First-principles data

Calculations on LiYPdSi (lithium yttrium palladium silicide) (F4̄3m) with r²SCAN yield a volume of 16.7 Å³ per atom.